[TM] Fe2Pt2PdNi2 in C2/m: average DOS within approximately ±0.2 eV of the Fermi level = 0.816 states/eV per atom, DOS spin polarization near EF = -61.24 %, largest single-site spin moment (m_max) = 2.932 Bohr magnetons
[PBEsol] MgBeZn₂O₄ in I4̄2m: calculated direct gap Eg,dir = 2.136 eV
[revTPSS] FePt₄Pd₃ in I4/mmm: volume = 14.5 Å³ per atom
[HISS] TaIrCo₄ in F4̄3m, +1.5% equibiaxial strain in (001), other strain components zero: average DOS within approximately ±0.2 eV of the Fermi level = 0.456 states/eV per atom, DOS spin polarization near EF = -29.38 %, largest single-site spin moment (m_max) = 2.045 Bohr magnetons
[PBEsol] Ti₄AlC₂Se in P6̄m2: volume = 13.4 Å³ per atom
[PBEsol+U] Gd₂AgZn in P4/mmm, -1% equibiaxial strain in (001): average DOS within approximately ±0.2 eV of the Fermi level = 0.726 states/eV per atom, ⟨vF⟩ = 3.479 10⁵ m/s, DOS spin polarization near EF = 27.84 %, largest single-site spin moment (m_max) = 7.028 Bohr magnetons
[r²SCAN+D3(BJ)] VPt2S2Se4 in P3m1, spins alternating (0001) planes: magnetic moment = 0.00 μ_B/atom
[HSE06] Mg₂RuCu in P4/mmm, +1% equibiaxial strain in (110): volume = 15.1 Å³ per atom
[r2SCAN] W₆AgSe₈ in R3̄, constrained to the Cr₆AgSe₈ lattice: elastic stiffness coefficient c33 = 332.0 GPa, elastic stiffness coefficient c44 = 40.60 GPa, Poisson's ratio νH in the Hill approximation = 0.375, isotropic aggregate VP = 4.145 km/s, polycrystalline transverse sound velocity = 1.854 km/s, Debye temperature (elastic) = 236.2 K
[LDA+SOC] Al₂GaTe₃ in C2/m: calculated direct gap Eg,dir = 1.212 eV
[PET-OMat-S (machine-learned potential)] Co₅Pt₂ in C2/m: bulk modulus B0 = 111 GPa
[MACE-MPA-0 (machine-learned potential)] CoZrO₃ in R3̄: bulk modulus B0 = 157 GPa
[PET-OMat-S (machine-learned potential)] MgCoIr2B in P4/mmm: isotropic shear modulus μ (Hill approximation) = 100.1 GPa, Young's modulus (Voigt–Reuss–Hill average) = 252.8 GPa, elastic stiffness coefficient c11 = 451.1 GPa, elastic stiffness coefficient c12 = 90.59 GPa, elastic stiffness coefficient c13 = 65.04 GPa, elastic stiffness coefficient c33 = 293.8 GPa
[r²SCAN+rVV10] Hf₃Sn in P6₃/mmc: average DOS within approximately ±0.2 eV of the Fermi level = 0.691 states/eV per atom
[MS-PBEl] Fe8Au in Immm, spins alternating (001) planes (remark: doubtful: the cells may differ in a second way, such as a distortion that only some of them made, so their differences needn't come from the stated change): average DOS within approximately ±0.4 eV of the Fermi level = 1.050 states/eV per atom, largest single-site spin moment (m_max) = 2.083 Bohr magnetons
[PBEsol] Mn₃Al₂B₂ in Cmmm, ferromagnetically ordered: lattice constant a = 2.856 Å, unit-cell edge length b = 17.12 Å, c lattice constant = 2.815 Å, theoretical density = 5.799 g/cm^3, average nearest-neighbor distance ⟨dNN⟩ = 2.108 Å